Computed values

crystal; case; functional; remark; result
a-In-Zn-O (cation ratio In:Zn = 1:2); "O atom (bonded to 2 In and 1 Zn; 3.09 Å from the defect) at interstitial H (charge -1; as H on metal; nearest metals Zn at 1.7 Å, In at 2.0 Å, Zn at 2.7 Å, In at 2.8 Å and Zn at 2.9 Å)"; r2SCAN meta-GGA; "such values missed their lab check; a learned potential made the glass; usually not the lowest form at this charge; includes a lasting rearrangement of the glass"; "C_Q (e²qQ/h) of ¹⁷O 3.36 MHz; EFG asymmetry parameter η 0.48"
a-In-Zn-O (cation ratio In:Zn = 2:1); "O atom (bonded to 3 In; 3.09 Å from the defect) at interstitial H (charge -1; as H on metal; nearest metals In at 1.8 Å, In at 1.9 Å, Zn at 2.6 Å, In at 3.2 Å and Zn at 3.5 Å)"; HSE06 on r²SCAN geometries; "such values missed their lab check; a learned potential made the glass; usually not the lowest form at this charge"; C_Q (e²qQ/h) of ¹⁷O 5.57 MHz
a-In-Ga-O (cation ratio In:Ga = 1:1); "O atom (bonded to 1 In and 2 Ga; 2.96 Å from the defect) at interstitial H (charge +1; as a hydroxyl; nearest metals In at 2.4 Å, Ga at 2.4 Å, Ga at 2.5 Å, In at 2.6 Å and In at 3.8 Å)"; LAK on r²SCAN geometries; "such values missed their lab check; a learned potential made the glass"; C_Q (e²qQ/h) of ¹⁷O 5.35 MHz
amorphous In-Ga-Zn-O (In:Ga:Zn = 3:2:1); "O atom (neighbours Zn at 2.09 Å (which has 3 O), In at 2.11 Å (5 O), In at 2.11 Å (5 O), In at 2.33 Å (6 O); 2.56 Å from the defect) at interstitial H (charge -1; as H on metal; nearest metals Zn at 1.6 Å, In at 1.9 Å, In at 2.8 Å, Ga at 3.1 Å and In at 3.4 Å)"; r2SCAN meta-GGA; "such values missed their lab check; a learned potential made the glass; usually not the lowest form at this charge; includes a lasting rearrangement of the glass; the sign means little, as η is near 1"; "C_Q (e²qQ/h) of ¹⁷O 1.70 MHz; EFG asymmetry parameter η 0.94"
a-In-Ga-O (cation ratio In:Ga = 1:2); "O atom (bonded to 3 In and 1 Ga; 3.26 Å from the defect) at an O vacancy holding two H (charge +2; as one H on metal and a hydroxyl; the missing O was bonded to 2 In and 1 Ga; nearest metals Ga at 1.9 Å, In at 2.3 Å, In at 2.4 Å, In at 3.4 Å and Ga at 3.5 Å)"; LAK on r²SCAN geometries; "such values missed their lab check; a learned potential made the glass; includes a lasting rearrangement of the glass"; C_Q (e²qQ/h) of ¹⁷O 2.59 MHz
a-Ga-Zn-O (cation ratio Ga:Zn = 2:1); "O atom (bonded to 2 Ga and 1 Zn; 3.79 Å from the defect) at an O vacancy with one H 2.2 Å away (charge -1; as H on metal; the missing O was bonded to 2 Ga and 1 Zn; the metals nearest to the vacant site are Ga at 1.2 Å, Zn at 1.9 Å, Ga at 2.4 Å, Ga at 2.7 Å and Zn at 3.1 Å)"; LAK on r²SCAN geometries; "such values missed their lab check; a learned potential made the glass; metals trap two of the electrons"; C_Q (e²qQ/h) of ¹⁷O 3.59 MHz
amorphous In-Zn oxide (In:Zn = 1:5); "O atom (bonded to 1 In and 3 Zn; 3.69 Å from the defect) at interstitial H (charge -1; as a hydroxyl; nearest metals Zn at 2.4 Å, Zn at 2.4 Å, Zn at 2.7 Å, Zn at 2.7 Å and Zn at 3.0 Å)"; HSE06 on r²SCAN geometries; "such values missed their lab check; a learned potential made the glass; it may ionize in a larger cell; metals trap two of the electrons, and in HSE06 such forms are almost never as stable as charge +1; includes a lasting rearrangement of the glass"; C_Q (e²qQ/h) of ¹⁷O 3.71 MHz
amorphous In-Ga-Zn oxide (In:Ga:Zn = 2:3:1); O atom (bonded to 2 In, 1 Ga and 1 Zn at 1.89 to 2.32 Å), defect-free, quenched sample 7; r²SCAN with semicore states; "such values missed their lab check; a learned potential made the glass"; C_Q (e²qQ/h) of ¹⁷O 3.42 MHz
a-Ga-Zn-O (cation ratio Ga:Zn = 1:1); O atom (bonded to 3 Ga at 1.87 to 1.95 Å), pristine, quenched model 5; LAK on r²SCAN geometries; "such values missed their lab check; a learned potential made the glass"; C_Q (e²qQ/h) of ¹⁷O 5.38 MHz
amorphous In-Ga-Zn-O (In:Ga:Zn = 3:1:1); "O atom (bonded to 1 In and 3 Zn; 3.74 Å from the defect) at interstitial H (charge -1; as a hydroxyl; nearest metals In at 2.3 Å, Zn at 2.3 Å, Zn at 2.6 Å, In at 2.7 Å and In at 2.8 Å)"; r2SCAN meta-GGA; "such values missed their lab check; a learned potential made the glass; it may ionize in a larger cell; metals trap two of the electrons, and in HSE06 such forms are almost never as stable as charge +1"; "C_Q (e²qQ/h) of ¹⁷O 1.62 MHz; EFG asymmetry parameter η 0.43"
Ga₂O₃ with an amorphous structure; "O atom (bonded to 3 Ga; to 4 Ga without the defect; 3.41 Å from the defect) at interstitial H (charge -1; as a hydroxyl; nearest metals Ga at 2.5 Å, Ga at 2.5 Å, Ga at 2.7 Å, Ga at 2.9 Å and Ga at 3.1 Å)"; r2SCAN meta-GGA; "such values missed their lab check; a learned potential made the glass; metals trap two of the electrons"; "C_Q (e²qQ/h) of ¹⁷O 5.65 MHz; EFG asymmetry parameter η 0.25"
a-In-Ga-O (cation ratio In:Ga = 3:1); "O atom (bonded to 4 In; 3.79 Å from the defect) at an O vacancy (charge +2; the missing O was bonded to 3 In; nearest metals In at 2.4 Å, In at 2.6 Å, In at 2.8 Å, In at 2.8 Å and Ga at 2.9 Å)"; HSE06 on r²SCAN geometries; "such values missed their lab check; a learned potential made the glass"; C_Q (e²qQ/h) of ¹⁷O 3.24 MHz